Within r2SCAN, Sc₅Ru₆Sn [Cmmm, no. 65] is found to have a resistivity–mean free path product along the worst axis of 11.8 ×10⁻¹⁶ Ω m². Ni₃As₂ [Ibam, no. 72] was studied in r2SCAN, where its resistivity–mean free path product along the worst axis equals 15.8 ×10⁻¹⁶ Ω m². Within r2SCAN, Gd₃Pt₂Si₄ [C2/m, no. 12] is found to have a resistivity–mean free path product along the worst axis of 44.7 ×10⁻¹⁶ Ω m². SrMg₁₁Au [C2/m, no. 12] was studied in r2SCAN, where its resistivity–mean free path product along the worst axis equals 16.3 ×10⁻¹⁶ Ω m². Within r2SCAN+rVV10, Y₃Sb₂Se [P3̄m1, no. 164] is found to have a resistivity–mean free path product along the worst axis of 37.2 ×10⁻¹⁶ Ω m². NaAg₂SbBr₈ [P2/m, no. 10] was studied in r2SCAN+rVV10, where its resistivity–mean free path product along the worst axis equals 84.3 ×10⁻¹⁶ Ω m² and its current spin polarisation P equals -14 %. PdPt₃Al₄ [R3, no. 146] was studied in r2SCAN, where its resistivity–mean free path product along the worst axis equals 35.4 ×10⁻¹⁶ Ω m². Within r2SCAN, Y₃RuN [Cmcm, no. 63] is found to have a resistivity–mean free path product along the worst axis of 83.7 ×10⁻¹⁶ Ω m² and a current spin polarisation P of -1 %. Within r2SCAN, Ta₃CrGa₂C₂ [P3m1, no. 156] is found to have a resistivity–mean free path product along the worst axis of 169 ×10⁻¹⁶ Ω m². Within r2SCAN, EuPd₂Si₂ [I4/mmm, no. 139] is found to have a resistivity–mean free path product along the worst axis of 13.4 ×10⁻¹⁶ Ω m². Within r2SCAN, Mg₂RhZn [Pm, no. 6] is found to have a resistivity–mean free path product along the worst axis of 26.6 ×10⁻¹⁶ Ω m². Ti3RhC [Cmcm] was studied in r2SCAN, where its resistivity–mean free path product along the worst axis equals 17.1 ×10⁻¹⁶ Ω m². YMgPt₂ [P4/mmm, no. 123] was studied in r2SCAN, where its resistivity–mean free path product along the worst axis equals 13.8 ×10⁻¹⁶ Ω m². RuRh₄Pd [P4/mmm, no. 123] was studied in r2SCAN, where its resistivity–mean free path product along the worst axis equals 6.15 ×10⁻¹⁶ Ω m² and its current spin polarisation P equals -8 %. Sc₆CO₅ [C2/m, no. 12] was studied in r2SCAN, where its resistivity–mean free path product along the worst axis equals 12.7 ×10⁻¹⁶ Ω m². Nb₂NiSi₂ [Immm, no. 71] was studied in r2SCAN, where its resistivity–mean free path product along the worst axis equals 39.8 ×10⁻¹⁶ Ω m². Within r2SCAN, Sr₃Au₂In₄ [C2/m, no. 12] is found to have a resistivity–mean free path product along the worst axis of 45.7 ×10⁻¹⁶ Ω m². K₂NpZr₂S₆ [C2/m, no. 12] was studied in r2SCAN+rVV10, where its resistivity–mean free path product along the worst axis equals 310 ×10⁻¹⁶ Ω m². Within r2SCAN, BaCu₇Zn₅ [Imm2, no. 44] is found to have a resistivity–mean free path product along the worst axis of 13.4 ×10⁻¹⁶ Ω m². Ba₂Rh₄Ge₅ [Cmcm, no. 63] was studied in r2SCAN, where its resistivity–mean free path product along the worst axis equals 144 ×10⁻¹⁶ Ω m². CaLa₂Y₃Te₆ [C2/m, no. 12] was studied in r2SCAN+rVV10, where its resistivity–mean free path product along the worst axis equals 34.1 ×10⁻¹⁶ Ω m². Within r2SCAN, Pd2Au2In3 [Cmmm] is found to have a resistivity–mean free path product along the worst axis of 14.5 ×10⁻¹⁶ Ω m². SrPdSn₂Si [I4mm, no. 107] was studied in r2SCAN, where its resistivity–mean free path product along the worst axis equals 22.1 ×10⁻¹⁶ Ω m². Within r2SCAN, UOs2 [P63/mmc] is found to have a resistivity–mean free path product along the worst axis of 21.7 ×10⁻¹⁶ Ω m² and a current spin polarisation P of -17 %. Within r2SCAN, Pt₅AgZn₄ [P4/mmm, no. 123] is found to have a resistivity–mean free path product along the worst axis of 12.2 ×10⁻¹⁶ Ω m². BaSr3Ir2 [C2/m] was studied in r2SCAN+rVV10, where its resistivity–mean free path product along the worst axis equals 68.0 ×10⁻¹⁶ Ω m² and its current spin polarisation P equals -7 %. Within r2SCAN, PdPt₅ [Cmmm, no. 65] is found to have a resistivity–mean free path product along the worst axis of 5.91 ×10⁻¹⁶ Ω m². Within r2SCAN, AcSi₇P₁₀ [P1, no. 1] is found to have a resistivity–mean free path product along the worst axis of 51.3 ×10⁻¹⁶ Ω m². MgMn₃Fe₃P₄ [P6̄m2, no. 187] was studied in r2SCAN, where its resistivity–mean free path product along the worst axis equals 42.9 ×10⁻¹⁶ Ω m² and its current spin polarisation P equals 96 %. Within r2SCAN+rVV10, NiTiTe₂ [Pmna, no. 53] is found to have a resistivity–mean free path product along the worst axis of 180 ×10⁻¹⁶ Ω m². Mg₄Ag₅Ga₂ [C2/m, no. 12] was studied in r2SCAN, where its resistivity–mean free path product along the worst axis equals 14.8 ×10⁻¹⁶ Ω m². Hf₂ZnB₂ [Cmmm, no. 65] was studied in r2SCAN, where its resistivity–mean free path product along the worst axis equals 23.9 ×10⁻¹⁶ Ω m².